Calculations on rhombohedral PtFe7Se16 (R-3, No. 148) with DFT-r2SCAN yield a shear modulus G of 94 GPa and a Young's modulus of 222 GPa. Calculations on Gd12Nb3PO28 (C2/m) with DFT-r2SCAN yield a calculated density of 7.51 g/cc, a decomposition energy ΔEd (compound minus competing phases) of 61 meV/atom and a cohesive energy (E_coh) of 6.88 eV atom⁻¹.